First-principles data

substitutional nitrogen (N_O) with additional fluorine near the a-SiO$_{2}$/a-InGaZnO$_{4}$ heterointerface, 3.0 Å into the amorphous InGaZnO4 from interface 1
functional: hybrid DFT (HSE06)
remark: one site in one model; its depth differs with its charge
net spin moment (charge state +5): 1 μB
largest Hirshfeld spin of one atom, on N (charge state +5): 0.38 μB

Mo in #229, cleavage along a (100) plane doped with Ca at Mo sites, 2.52 Ca per nm² or 1 per 4 primitive cells of the plane, neutral cell, cut between atomic planes 1.58 Å apart
functional: RPBE on rescaled r²SCAN geometries
remark: not checked against measurements; may be of another magnetic state
relaxed work of separation (both faces together): 4.21 J/m²

amorphous 2:1:3 indium-gallium-zinc oxide, O atom (bonded to 2 In and 2 Zn at 2.06 to 2.16 Å), defect-free, quenched sample 4
functional: r²SCAN with semicore states
remark: such values missed their lab check; a learned potential made the glass
quadrupole coupling C_Q of ¹⁷O: 6.17 MHz

hexagonal MoSi$_{2}$(10-11), Si termination, with O in a subsurface interstitial site, the most weakly bound atom of an adsorbed layer of 9.8 O atoms/nm² (7 per cell), with the others left on the surface, most stable site 2.15 to 4.3 Å deep
functional: rev-vdW-DF2
remark: the layer reconstructs the surface, and other reconstructions may be lower
largest displacement of a host atom (in the cell, from all its O atoms together): 1.63 Å
strain energy of the host lattice (in the cell, from all its O atoms together): 5.24 eV

fluorite CaF$_{2}$, $\mathrm{Cl_{i}}$, in the lowest form on its migration path
functional: DFT (PBEsol)
remark: not checked against measurements
lowest principal value of the elastic dipole (positive if it expands the crystal) (charge +1, Fermi level at the valence band top): 8.2 eV
middle principal value of the elastic dipole (positive if it expands the crystal) (charge +1, Fermi level at the valence band top): 16.6 eV
highest principal value of the elastic dipole (positive if it expands the crystal) (charge +1, Fermi level at the valence band top): 19.0 eV

a-SrTiO$_{3}$, reaction Ti-O + H2 → Ti-H + H-O of one molecule with one Ti-O bond, at one 1.74 Å bond picked as typical, with the attacked Ti bonded to 5 O, and the leaving O to 1 Ti and 3 Sr at angles of 111°, 127° and 142° to the bond
functional: PBE0-D3(BJ) on r²SCAN+rVV10 geometries
remark: not checked against measurements; a learned potential made the glass; other bonds change too; the search is unsure in glasses with a metal
energy of the molecule beside the bond before it reacts (relative to the free gas and the empty glass): 0.46 eV

Al$_{3}$Y intermetallic in #194, random vacancies on the Y sublattice, 6.2 per 100 lattice sites, or 25% of the Y sites, atoms at rest, averaged over directions
functional: r²SCAN + Kubo-Greenwood on PBEsol geometries
remark: a cell changed shape, which a film might not allow
residual resistivity: 75.8 μΩ cm
residual resistivity per defect concentration: 12 μΩ cm per % of sites

originally bare GaN(10-10) in which 6.1 N per nm² were replaced by 3 F apiece, reaction N(surface) + 3 HF(g) → 3 F(surface) + NH3(g), 0.99 nm² cell
functional: HSE06//r²SCAN+rVV10
remark: not checked against measurements; a rebuilt layer, which a real surface needn't reach
mean reaction energy (from zero up to this coverage): -2.83 eV
mean reaction energy (from 4.1 per nm² up to this coverage): -2.13 eV